An H atom (neighbours Ga at 1.63 Å (which has 3 O), In at 2.36 Å (5 O); nearest O at 2.60 and 2.65 Å) at an O vacancy holding one H (charge 0; as H on metal; the missing O was bonded to 1 In and 2 Ga; nearest metals Ga at 1.8 Å, Ga at 2.2 Å, In at 2.2 Å, Ga at 2.9 Å and Ga at 3.3 Å) in amorphous InGaO_x (In/Ga = 1/5) was studied in LAK on r2SCAN geometries (remark: not checked against measurements; a learned potential made the glass; it may ionize in a larger cell; this form is never the stable one in HSE06), where its isotropic ¹H hyperfine coupling equals 3.4 MHz, its principal ¹H hyperfine value (smallest in size) equals 2.3 MHz, its principal ¹H hyperfine value (middle in size) equals 2.5 MHz and its principal ¹H hyperfine value (largest in size) equals 5.5 MHz.
Within HSE06 on r2SCAN geometries, an H atom (neighbours Zn at 1.69 Å (which has 3 O), Zn at 1.77 Å (3 O); nearest O at 2.63 and 2.79 Å) at an O vacancy holding one H (charge 0; as H on metal; the missing O was bonded to 1 Ga and 3 Zn; nearest metals Zn at 1.7 Å, Zn at 1.9 Å, Ga at 2.1 Å, Zn at 2.2 Å and In at 3.4 Å) in glassy InGaZnO4 (remark: not checked against measurements; a learned potential made the glass; it may ionize in a larger cell; this form is never the stable one in HSE06) is found to have an isotropic ¹H hyperfine coupling of 228 MHz, a principal ¹H hyperfine value (smallest in size) of 224 MHz, a principal ¹H hyperfine value (middle in size) of 226 MHz and a principal ¹H hyperfine value (largest in size) of 233 MHz.
Within HSE06 on r2SCAN geometries, an H atom (neighbours Zn at 1.62 Å (which has 3 O), Zn at 1.81 Å (4 O), Zn at 1.90 Å (4 O); nearest O at 2.30 and 2.56 Å) at an O vacancy with one H 4.0 Å away (charge 0; as H on metal; the missing O was bonded to 4 Zn; the metals nearest to the vacant site are Zn at 1.7 Å, Zn at 1.9 Å, Zn at 2.0 Å, In at 2.5 Å and Zn at 3.2 Å) in amorphous In-Ga-Zn oxide (In:Ga:Zn = 5:1:6) (remark: not checked against measurements; a learned potential made the glass; it may ionize in a larger cell; this form is never the stable one in HSE06) is found to have an isotropic ¹H hyperfine coupling of 18 MHz, a principal ¹H hyperfine value (smallest in size) of 16.9 MHz, a principal ¹H hyperfine value (middle in size) of 17.6 MHz and a principal ¹H hyperfine value (largest in size) of 19.4 MHz.
Within LAK on r2SCAN geometries, an H atom (neighbours Zn at 1.74 Å (which has 3 O), In at 1.93 Å (5 O); nearest O at 2.46 and 2.49 Å) at an O vacancy holding one H (charge 0; as H on metal; the missing O was bonded to 2 In and 1 Zn; nearest metals In at 1.9 Å, Zn at 2.0 Å, In at 2.5 Å, Ga at 3.3 Å and In at 3.5 Å) in amorphous In-Ga-Zn oxide (In:Ga:Zn = 3:1:1) (remark: not checked against measurements; a learned potential made the glass; it may ionize in a larger cell; this form is never the stable one in HSE06) is found to have an isotropic ¹H hyperfine coupling of 77.1 MHz, a principal ¹H hyperfine value (smallest in size) of 74.0 MHz, a principal ¹H hyperfine value (middle in size) of 74.5 MHz and a principal ¹H hyperfine value (largest in size) of 82.7 MHz.
Within r²SCAN, an H atom (neighbours Ga at 1.63 Å (which has 4 O), Zn at 1.74 Å (3 O); nearest O at 2.62 and 2.67 Å) at an O vacancy holding one H (charge 0; as H on metal; the missing O was bonded to 2 Ga and 1 Zn; nearest metals Ga at 1.6 Å, Zn at 1.8 Å, Ga at 3.0 Å, Zn at 3.3 Å and Ga at 3.4 Å) in amorphous GaZnO_x (Ga/Zn = 2/1) (remark: not checked against measurements; a learned potential made the glass; this form is never the stable one in HSE06) is found to have an isotropic ¹H hyperfine coupling of 1.6 MHz, a principal ¹H hyperfine value (smallest in size) of 0.2 MHz, a principal ¹H hyperfine value (middle in size) of 0.8 MHz and a principal ¹H hyperfine value (largest in size) of 3.9 MHz.
Within LAK on r2SCAN geometries, an H atom (neighbours Ga at 1.62 Å (which has 4 O), In at 2.07 Å (6 O); nearest O at 2.35 and 2.58 Å) at an O vacancy with one H 3.4 Å away (charge 0; as H on metal; the missing O was bonded to 2 In and 2 Ga; the metals nearest to the vacant site are In at 2.2 Å, In at 2.3 Å, Zn at 2.4 Å, In at 2.7 Å and Ga at 3.2 Å) in amorphous indium gallium zinc oxide with an atomic ratio of In:Ga:Zn = 2:3:1 (remark: not checked against measurements; a learned potential made the glass; this form is never the stable one in HSE06) is found to have an isotropic ¹H hyperfine coupling of 4.4 MHz, a principal ¹H hyperfine value (smallest in size) of 3.5 MHz, a principal ¹H hyperfine value (middle in size) of 3.9 MHz and a principal ¹H hyperfine value (largest in size) of 5.7 MHz.
Within LAK on r2SCAN geometries, an H atom (neighbours In at 1.77 Å (which has 4 O), In at 1.91 Å (5 O); nearest O at 2.34 and 2.67 Å) at an O vacancy with one H 3.4 Å away (charge 0; as H on metal; the missing O was bonded to 3 In and 1 Ga; the metals nearest to the vacant site are In at 1.6 Å, Ga at 2.2 Å, In at 2.3 Å, In at 3.3 Å and Ga at 3.6 Å) in amorphous InGaO_x (In/Ga = 1/1) (remark: not checked against measurements; a learned potential made the glass; this form is never the stable one in HSE06) is found to have an isotropic ¹H hyperfine coupling of 12.9 MHz, a principal ¹H hyperfine value (smallest in size) of 11.5 MHz, a principal ¹H hyperfine value (middle in size) of 12.0 MHz and a principal ¹H hyperfine value (largest in size) of 15.2 MHz.
An H atom (neighbours Zn at 1.61 Å (which has 3 O), Zn at 1.66 Å (2 O); nearest O at 2.56 and 2.63 Å) at an O vacancy holding one H (charge 0; as H on metal; the missing O was bonded to 1 In and 3 Zn; nearest metals Zn at 1.6 Å, In at 2.1 Å, Zn at 2.1 Å, Zn at 2.1 Å and Zn at 3.1 Å) in amorphous InZnO_x (In/Zn = 1/3) was studied in HSE06 on r2SCAN geometries (remark: not checked against measurements; a learned potential made the glass; it may ionize in a larger cell; this form is never the stable one in HSE06), where its isotropic ¹H hyperfine coupling equals 151 MHz, its principal ¹H hyperfine value (smallest in size) equals 148 MHz, its principal ¹H hyperfine value (middle in size) equals 150 MHz and its principal ¹H hyperfine value (largest in size) equals 155 MHz.